[PET-OMAD-S (machine-learned potential)] trigonal TiGeCSi (P3m1): atomic volume = 15.8 Å^3/atom
[PET-OMAD-S (machine-learned potential)] trigonal Sn4Ge7Si (P3m1), +1.6% biaxial strain in the (0001) plane, other dimensions held: strain-induced change in total energy = 4.984 meV atom⁻¹, average in-plane stress (σ_xx + σ_yy)/2 (tensile > 0) = 1.839 GPa
[PBEsol] 6H-ZnS, started as P63mc (form 2): energy relative to the P63mc (form 1) phase = -0.10 meV atom⁻¹
[r²SCAN] hexagonal LuPdIn (P-62m), +2% biaxial strain in the (0001) plane: atomic volume = 21.1 Å^3/atom
[r²SCAN] rhombohedral LaScB2Te6 (R-3): atomic volume = 32.4 Å^3/atom
[CHGNet 0.3.0 (machine-learned potential)] trigonal GaAl2N3 (P3m1), +3% biaxial strain in the (0001) plane: strain-induced change in total energy = 19.70 meV atom⁻¹, average in-plane stress (σ_xx + σ_yy)/2 (tensile > 0) = 9.269 GPa
[r2SCAN+rVV10] trigonal Sc2Ge2Te5 (P-3m1), -0.5% biaxial strain in the (11-20) plane: strain component in the direction normal to (11-20) = 0.228 %
[GFN1-xTB (tight binding)] trigonal InGa4AlP6 (P3m1): atomic volume = 22.8 Å^3/atom